DFT (r2SCAN) run on RhNi3Si2(010) surface (Pmc21, orthorhombic), 6.9 Å film finished: nearest-neighbor distance averaged over all atoms = 2.267 angstrom, slab thickness between the outermost nuclei = 5.502 angstrom, minimum interatomic distance = 2.210 angstrom
DFT (r2SCAN) run on Ti4MnRh3(110) surface (P4/mmm, tetragonal), 8.4 Å film finished: nearest-neighbor distance averaged over all atoms = 2.517 angstrom, slab thickness between the outermost nuclei = 6.736 angstrom, minimum interatomic distance = 2.367 angstrom